DFT results

Compound; Space group; Case; Functional; Remark; Substitution energy E_sub [eV]
AuNb3N; R-3m; Al_Au defect, on 1 of 7 sublattice sites; HSE06; -; -0.04
Sn6AuPd8; R-3; Pt_Pd defect (12-fold site), on 1 of 16 sublattice sites; r²SCAN; -; 0.21
AlPdMg5; P4/mmm; In_Mg defect (14-fold site), on 1 of 20 sublattice sites; PBEsol; -; 0.02
CaCuW2O8; P-1; F substituting for O (site 4 of 4), 1 in 32; r²SCAN; -; -1.27
Mo2VCsO8; P-3; W_Mo defect, on 1 of 6 sublattice sites; PBEsol; -; -0.48
Rh2CuSe4; I4_1/amd; Ti_Rh defect, on 1 of 8 sublattice sites; PBEsol; -; -2.41
Ga2In4P3As3; Pm; Si_Ga defect (next to 1 As and 3 P), on 1 of 4 sublattice sites; r²SCAN; -; 1.46
Nb5Ta2TiC4; P3m1; Mn_Ti defect, on 1 of 4 sublattice sites; r2SCAN+rVV10; doubtful: it includes the strain energy of another functional's geometry; 1.22
SnAuLaCa; F-43m; Sb_Sn defect, on 1 of 8 sublattice sites; MACE-MPA-0 (machine-learned potential); -; -0.59
GaAu3Sr2; Pmm2; Zn_Ga defect, on 1 of 4 sublattice sites; mBEEF; doubtful: it includes the strain energy of another functional's geometry; 0.30
NiAs-type scandium monotelluride; -; Hf_Sc defect, on 1 of 24 sublattice sites; HSE06; -; 1.71
La2IrAu3Ga4; C222; Pt substituting for Au (5-fold site), 1 in 9; BEEF-vdW; doubtful: it includes the strain energy of another functional's geometry; -0.94
calcium silicon nitride; Pna2_1; Ge_N defect (site 2 of 2), on 1 of 16 sublattice sites; HSE06; doubtful: it includes the strain energy of another functional's geometry; 5.55
AlWO4; C2/m; Na_Al defect, on 1 of 6 sublattice sites; PBEsol; -; 3.53
Zn3HgSe2Te2; P3m1; Sb_Se defect (next to 4 Zn), on 1 of 8 sublattice sites; PBEsol; -; 1.70
atokite (SnPd3); -; Sc_Pd defect, on 1 of 24 sublattice sites; HSE06; doubtful: it includes the strain energy of another functional's geometry; -1.05
Hf4C2AsTe; P-6m2; Zr_Hf defect (site 1 of 2), on 1 of 16 sublattice sites; LDA; doubtful: it includes the strain energy of another functional's geometry; -0.13
Ti2LaBaO5; P4/mmm; Hf_Ba defect, on 1 of 4 sublattice sites; r²SCAN; -; 4.34
6R-TaS2; R3m; Ge substituting for S (site 3 of 4), 1 in 16; r2SCAN+D3(BJ)+SOC; doubtful: it includes the strain energy of another functional's geometry; 3.71
Cd2HfSnO6; R3; Bi substituting for Sn, 1 in 4; PET-OMat-S+D3(BJ) (machine-learned potential); -; 2.74
IrSc3O6; R-3; Y_Sc defect, on 1 of 12 sublattice sites; LDA; doubtful: it includes the strain energy of another functional's geometry; 0.18
Sb2S2Se; C2/m; P_S defect (3-fold site), on 1 of 12 sublattice sites; r2SCAN+rVV10; doubtful: it includes the strain energy of another functional's geometry; 1.55
TaNb4Cu4Si4; I4/m; Ag substituting for Cu, 1 in 8; LDA; doubtful: it includes the strain energy of another functional's geometry; 0.93
La4CaSe5; I4/m; Te_Se defect (next to 1 Ca and 5 La), on 1 of 15 sublattice sites; PBEsol; -; 1.02